Within r2SCAN+rVV10, a free-standing (100) film of 2 cation layers cut from monoclinic (P21/c) HfO2 (bare) (remark: not checked against measurements) is found to have a cation interlayer distance d_1,2, counted from the surface and averaged over the two sides of the slab of 2.085 Å.

Within scalar-relativistic CCSD(T), an isolated pair of neutral Y and Pd atoms (lowest electronic state found, relative to the separate atoms) (remark: not checked against measurements) is found to have an interaction potential at an internuclear distance of 1.5 Å of 15.17 eV, an interaction potential at an internuclear distance of 1.6 Å of 7.973 eV, an interaction potential at an internuclear distance of 1.8 Å of 0.581 eV, an interaction potential at an internuclear distance of 2 Å of -2.233 eV and an interaction potential at an internuclear distance of 2.2 Å of -3.120 eV.